formula	space group	case	method	remark	result
MnS	Cmc21	Sb substituting for S, 1 in 16	optPBE-vdW	doubtful	net spin moment of the cell 0.303 μB; largest spin moment on one atom 3.816 μB
Al₇P₂As₅	I4̄m2	neutral missing aluminum atom (site 1 of 4), 70-atom host supercell	r²SCAN+D4	-	net spin moment of the cell 3 μB; largest spin moment on one atom 0.323 μB
La₃MnGaSe₇	P6₃	selenium-site tellurium (site 2 of 3), 1 out of 28	LDA	not the ground state	net spin moment of the cell 20 μB; largest spin moment on one atom 4.570 μB
NaBa2Ni3O6	Fmmm	neutral Ba vacancy (8-fold site), 24-atom cell	HISS	-	net spin moment of the cell 4 μB
Ba₂ZnO₂Cl₂	C2/m	zinc-site antimony, 1 out of 6	r²SCAN+D3(BJ)	-	net spin moment of the cell 1 μB; largest spin moment on one atom 0.125 μB
4H-germanium	-	substitutional tungsten (site 2 of 2), 1 out of 32	PBEsol	-	net spin moment of the cell 1.997 μB; largest spin moment on one atom 1.086 μB
HfSnS₂Se₂	C2/m	sulfur-site phosphorus (next to 3 Sn), 1 out of 8	rVV10	doubtful: it relaxed to a cell whose proportions differ from the given one's by over 8%	net spin moment of the cell 0.937 μB; largest spin moment on one atom 0.246 μB
Li₉NS₃	Pm3̄m	lithium-site lead (8-fold site), 1 out of 36	AM05	doubtful: the moment doesn't fit the electron count, so bands are partly filled on this k-mesh	net spin moment of the cell 0.850 μB; largest spin moment on one atom 0.228 μB
Y₄Sb₃Bi	Pm3̄m	neutral missing yttrium atom (next to 6 Sb), 32-atom host supercell	PBEsol	doubtful	net spin moment of the cell 0.271 μB; largest spin moment on one atom 0.020 μB
NaCuZr₂F₁₁	P1̄	neutral argon interstitial, 30-atom host supercell	PBEsol	-	net spin moment of the cell 2 μB; largest spin moment on one atom 0.748 μB
Mn₄SnO₈	C2/m	neutral missing manganese atom (4-fold site), 26-atom host supercell	PBEsol	not the ground state	net spin moment of the cell 25 μB; largest spin moment on one atom 3.517 μB
In3GaP4	R3m	Pb substituting for In (site 2 of 6), 1 in 18	r²SCAN+rVV10	doubtful	net spin moment of the cell 0.253 μB; largest spin moment on one atom 0.041 μB
Ga₃N₂P	R3	gallium-site manganese (next to 3 N and 1 P), 1 out of 24	PBEsol	-	net spin moment of the cell 4 μB; largest spin moment on one atom 3.417 μB
BaSrMnO4	I4mm	Y substituting for Sr, 1 in 4	r2SCAN	-	net spin moment of the cell 1 μB; largest spin moment on one atom 3.001 μB
yttrium orthoaluminate (YAlO₃)	Pnma	yttrium-site tin, 1 out of 8	optB88-vdW	-	net spin moment of the cell 1 μB; largest spin moment on one atom 0.349 μB
hexagonal promethium oxide	-	neutral promethium self-interstitial, 30-atom host supercell	mBEEF	doubtful; 4f moments left out	net spin moment of the cell 0.626 μB; largest spin moment on one atom 0.243 μB
ScIn₂Ga₃N₆	P3m1	nitrogen-site carbon (next to 3 Ga and 1 Sc), 1 out of 24	r²SCAN+D3(BJ)-ATM	-	net spin moment of the cell 1 μB; largest spin moment on one atom 0.519 μB
ordered In₀.₅Ga₀.₅P₀.₇₅As₀.₂₅	Pm	neutral gallium antisite on the phosphorus site (site 3 of 6), 32-atom host supercell	vdW-DF-C09	doubtful	net spin moment of the cell 0.010 μB
1T-chromium ditelluride	P3̄m1	neutral hydrogen interstitial, 27-atom host supercell	rev-vdW-DF2	doubtful	net spin moment of the cell 21.96 μB
TiBr2	C2/m	neutral Ti interstitial, 36-atom cell	r2SCAN	-	net spin moment of the cell 4 μB; largest spin moment on one atom 1.599 μB
cubic CaSiO3 perovskite	Pm-3m	Ce substituting for Ca, 1 in 8	r2SCAN	doubtful	net spin moment of the cell 1.447 μB; largest spin moment on one atom 1.250 μB
wurtzite zinc oxide	P6₃mc	zinc-site molybdenum, 1 out of 18	r²SCAN+rVV10	doubtful	net spin moment of the cell 2 μB
SnSi₁₁	P31m	neutral missing silicon atom (site 2 of 5), 36-atom host supercell	LDA	doubtful	net spin moment of the cell 0.005 μB
ordered Rb₁.₅K₀.₅ZnGe	Pm	rubidium-site barium (site 3 of 3), 1 out of 12	r²SCAN+rVV10	doubtful	net spin moment of the cell 0.000 μB; largest spin moment on one atom 0.000 μB